Calculated properties

Crystal & Space group & System & Functional & Remark & Result \\
\hline
Au1 Ga12 Pt1 Sr2 & #139 & +3% (100) biaxial strain & DFT-PBEsol & - & density of states within about 0.4 eV of the Fermi energy 0.298 states/eV per atom; total energy per atom referenced to zero strain 11.62 meV per atom; mean in-plane stress σ$_{∥}$ (positive = tensile) 3.204 GPa \\
Pb7 S1 Se5 Te1 & #160 & - & DFT-PBEsol & doubtful: the gap is so narrow that the bands may be inverted & m$_{h}$* (harmonic average over directions) 0.102 m0 \\
O4 Sn1 U1 & #141 & - & SevenNet-l3i5 (machine-learned potential) & - & formation energy from the elements -2.29 eV atom⁻¹ \\
strontium copper oxychloride (Sr$_{2}$CuO$_{2}$Cl$_{2}$) & #139 & - & GAM & - & density of states within about 0.2 eV of the Fermi energy 0.127 states/eV per atom \\